compound & system & theory & remark & oxygen-17 quadrupolar coupling C_Q [MHz] & EFG asymmetry parameter η \\
\hline
amorphous InGaZnO4 of low density (4.75 g/cm³) & O atom (bonded to 1 In, 1 Ga and 2 Zn; 2.62 Å from the defect) at an O vacancy holding one H (charge -1; as H on metal; the missing O was bonded to 1 In, 1 Ga and 1 Zn; nearest metals In at 1.7 Å, Zn at 1.8 Å, Ga at 2.3 Å, In at 3.7 Å and In at 4.2 Å) & r2SCAN & such values missed their lab check; a learned potential made the glass; metals trap two of the electrons, and in HSE06 such forms are almost never as stable as charge +1 & -1.77 & 0.86 \\